compound, symmetry, system, method, remark, result
Hf5Se7Te3, P3m1, "neutral Te vacancy (site 3 of 3), 45-atom cell", r2SCAN+D3(BJ), -, mean density of states in a window of roughly ±0.4 eV centred on EF 0.285 states/eV per atom
monoclinic Pt5Pd3Zr4Mg4, "Cm, no. 8", -, PBEsol, -, mean density of states in a window of roughly ±0.4 eV centred on EF 0.573 states/eV per atom; energy relative to the composition-weighted average of MgZrPd2 and MgZrPt2 in their P63/mmc forms -14.41 meV/atom
orthorhombic Sb4Se3Te3, "Immm, no. 71", -, PBEsol, -, mean density of states in a window of roughly ±0.2 eV centred on EF 0.590 states/eV per atom
cubic Zn2Pd6B, "Fm-3m, no. 225", "(111) surface, film 13.7 angstroms in thickness", PBEsol, -, surface energy σ 1.5 J/m2
tetragonal MoTi4N4, "I4/m, no. 87", "(100) surface, film 13.2 angstroms in thickness", HSE06, -, mean density of states in a window of roughly ±0.2 eV centred on EF 0.346 states/eV per atom
triclinic KHTe, "P1, no. 1", -, HSE06, doubtful, theoretical maximum bandgap in the neighbourhood of the Fermi energy 1.039 eV; theoretical electronic gap between occupied and empty levels 1.039 eV
hexagonal AlRuZr4C2, "P-6m2, no. 187", -, PET-OMat-S (machine-learned potential), -, lowest zone-center optical phonon frequency (negative if imaginary) 52.73 cm^-1
Pd3Ni2, C2/c, "(110) surface, 8.2 Å film", SevenNet-l3i5 (machine-learned potential), -, surface energy σ 1.6 J/m2